rhombohedral Ca2AuN (R-3m) was studied in PBEsol, where its energy of formation equals -0.80 eV per atom.

Within r2SCAN+D3(BJ), tetragonal AgCu2InS4 (I-42m) (remark: doubtful: it includes the strain energy of another functional's geometry) is found to have an energy of formation of -0.41 eV per atom.

rhombohedral NaVCl6 (R-3) was studied in r2SCAN, where its energy of formation equals -1.37 eV per atom.

Within BEEF-vdW, trigonal Ti2S3Te (P3m1) is found to have an energy of formation of -1.19 eV per atom.

Within PET-MAD-S 1.6 (machine-learned potential), trigonal In2Ga2PSb3 (P3m1) is found to have an energy of formation of -0.17 eV per atom.

Within LDA, cubic Cs2SrCaCl6 (Fm-3m) (remark: doubtful: it includes the strain energy of another functional's geometry) is found to have an energy of formation of -2.47 eV per atom.

trigonal Ag3Ga2 (P-3m1) was studied in PET-OMat-S (machine-learned potential), where its energy of formation equals 0.03 eV per atom.

orthorhombic Ca2MnO3 (Immm) was studied in BEEF-vdW, where its energy of formation equals -2.54 eV per atom.

Within rSCAN, trigonal CaAg2Se2 (P-3m1) (remark: doubtful: it includes the strain energy of another functional's geometry) is found to have an energy of formation of -0.97 eV per atom.

BaPdTe2O6 (C2/c) was studied in MACE-MPA-0 (machine-learned potential), where its energy of formation equals -1.55 eV per atom.

TiV2Rh9 (P-3m1) was studied in HSE06, where its energy of formation equals -0.61 eV per atom.

monoclinic Sc3AsS2Se4 (Cm) was studied in HSE06+D3(BJ), where its energy of formation equals -1.61 eV per atom.